{"compound": "CrMn2C", "space_group": "Cmcm", "system": "(1 1 0) face, slab thickness = 12.6 Å", "method": "r2SCAN", "remark": "doubtful", "work function [eV]": 3.91}
{"compound": "CaPb2Te3", "space_group": "Immm", "method": "r²SCAN+rVV10", "conduction-band effective mass [m_0]": 0.17}
{"compound": "InMnVF6", "space_group": "P312", "system": "neutral F interstitial, 27-atom cell, from the pure elements", "method": "PBEsol", "defect formation enthalpy ΔHf [eV]": -2.92}
{"compound": "InGa2Al3P6", "space_group": "P-4m2", "system": "neutral Ga antisite on the Al site (Ga_Al) (site 1 of 2), vs. pure elements, 24 atoms/cell", "method": "PBEsol", "defect formation enthalpy ΔHf [eV]": 0.34}